LAK run on NiZnAs [F-43m], neutral Ni-on-As antisite, 24-atom cell finished: density of states within about 0.4 eV of the Fermi level = 0.496 states/eV per atom
HSE06 run on B15 Ga3 O2 P16 [Cm, #8], close dopant pair finished: density of states within about 0.4 eV of the Fermi level = 0.027 states/eV per atom
r2SCAN run on Ba1 Ga4 Pt2 Rh1 [R-3m, #166] finished: density of states within about 0.4 eV of the Fermi level = 0.392 states/eV per atom
OFR2 run on Cu1 Nb2 Ti1 [P4mm, #99] finished: density of states within about 0.4 eV of the Fermi level = 1.042 states/eV per atom
PBEsol run on Ba2 Ir3 O8 [C2/m, #12], neutral missing Ba atom, supercell of 26 atoms (remark: doubtful: the average over energy may be far from the value at the Fermi level itself, and can even change the other way) finished: density of states within about 0.4 eV of the Fermi level = 0.483 states/eV per atom
r2SCAN run on Ag1 In1 Zn4 [F-43m, #216], Ga substitutional on Zn, site fraction 1/16 (remark: doubtful) finished: density of states within about 0.4 eV of the Fermi level = 0.282 states/eV per atom
HSE06 run on Ca2Ru3CoGe4 [P-4m2], neutral Ge vacancy (next to 1 Ge and 4 Ru), 30-atom cell (remark: doubtful: the average over energy may be far from the value at the Fermi level itself, and can even change the other way) finished: density of states within about 0.4 eV of the Fermi level = 0.345 states/eV per atom
HSE06 run on La2 Rh3 Zn1 [R-3m, #166], neutral La-on-Rh antisite, supercell of 24 atoms finished: density of states within about 0.4 eV of the Fermi level = 0.444 states/eV per atom